Simulation summary

silanol-terminated SiO₂ (α-cristobalite, (101) face) with 4.9 single ≡Si–OH sites per nm², C atom (in C7H13N2Zr; bonded to 3 H and N; one of 2 alike) of the adsorbed product of the step O-Zr(C5H5)(NMe2)2* + NH3 → O-Zr(C5H5)(NH2)(NMe2)* + HNMe2 (earlier: ZrCp(NMe2)3 binds at O-H and loses NMe2 as HNMe2), coverage 0.61 per nm² by PBEsol ΔSCF on r²SCAN+rVV10 geometries (remark: its lab check passed, but had no case like this; the product may have lower forms) -> EB(C 1s) (adsorbate-free surface E_vac = 0, calibrated to one experimental line) 291.25 eV
adsorbate-free Ir (111) facet, C atom (bonded to 2 H, C and Al) of intact adsorbed AlEt3, coverage 0.98 per nm² by PBEsol ΔSCF on r²SCAN+rVV10 geometries (remark: its lab check passed, but had no case like this; partly dissociated, with a bond stretched by over 18%) -> BE(C 1s) relative to the Fermi edge with single-line experimental calibration 283.44 eV
bare monoclinic HfO2(001), C atom (in C2H5S; bonded to 3 H and C) of reacted EtSH (split into C2H5S (on Hf) and H (on O)), coverage 0.95 per nm² by r²SCAN ΔSCF on r²SCAN+rVV10 geometries (remark: its lab check passed, but had no case like this; the surface is metastable, as it has a lower form; other products may be lower) -> EB(C 1s) (adsorbate-free surface E_vac = 0, calibrated to one experimental line) 290.19 eV
Mo(110)-(2×1) with 0.5 ML of O in threefold hollow sites, C atom (bonded to N and 2 C; one of 2 alike) of intact adsorbed benzotriazole, coverage 0.89 per nm² by r²SCAN ΔSCF on r²SCAN+rVV10 geometries (remark: its lab check passed, but had no case like this) -> BE(C 1s) relative to the Fermi edge with single-line experimental calibration 285.64 eV
Si(111) surface with each outermost Si atom capped by one H atom, C atom (in C2H5; bonded to 2 H and C, and to Si of the surface) of reacted C2H4 (turned into C2H5 (with H from the slab, on Si)), coverage 0.87 per nm² by r²SCAN ΔSCF on r²SCAN+rVV10 geometries (remark: other products may be lower) -> EB(C 1s) (adsorbate-free surface E_vac = 0, calibrated to one experimental line) 288.78 eV
(2×2)-O/Ru(0001) (0.25 ML, hcp hollow), C atom (bonded to 3 H and C; one of 3 alike) of intact adsorbed tBuOH, coverage 0.99 per nm² by RPBE ΔSCF on r²SCAN+rVV10 geometries (remark: its lab check passed, but had no case like this; the hole is probably overscreened in this small cell) -> BE(C 1s) relative to the Fermi edge with single-line experimental calibration 284.90 eV
β-Si₃N₄(0001) surface with 6.0 NH₂ and 6.0 NH groups per nm², C atom (in C9H24HfN3; bonded to 3 H and C; one of 3 alike) of the adsorbed product of the step N-H* + Hf(NEtMe)4 → N-Hf(NEtMe)3* + HNEtMe, coverage 0.67 per nm² by PBEsol ΔSCF on r²SCAN+rVV10 geometries (remark: its lab check passed, but had no case like this; the product may have lower forms) -> EB(C 1s) (adsorbate-free surface E_vac = 0, calibrated to one experimental line) 288.74 eV
hydroxylated α-Al₂O₃(0001) (15.3 bridging OH/nm²), C atom (bonded to 3 H and Al; one of 2 alike) of intact adsorbed AlMe2Cl, coverage 0.73 per nm² by PBEsol ΔSCF on r²SCAN+rVV10 geometries (remark: its lab check passed, but had no case like this) -> EB(C 1s) (adsorbate-free surface E_vac = 0, calibrated to one experimental line) 287.48 eV
TiSi₂(001) (Strukturbericht C54, clean surface), C atom (bonded to 2 O and C, and to Si of the surface) of intact adsorbed CF3COOH, coverage 0.64 per nm² by r²SCAN ΔSCF on r²SCAN+rVV10 geometries (remark: its lab check passed, but had no case like this; the thin slab distorts; the surface is metastable, as it has a lower form) -> BE(C 1s) relative to the Fermi edge with single-line experimental calibration 287.72 eV
bare a-InGaZnO₄, C atom (in C4H10Al; bonded to 2 H, C and Al; C-C 1.54 Å, C-Al 1.99 Å) of reacted AlEt3 (split into C4H10Al (on O) and C2H5 (on Ga)), coverage 0.86 per nm² by HSE06 ΔSCF on r²SCAN+rVV10 geometries (remark: its lab check passed, but had no case like this; one small patch, and a learned potential made the glass; other products may be lower) -> EB(C 1s) (adsorbate-free surface E_vac = 0, calibrated to one experimental line) 289.01 eV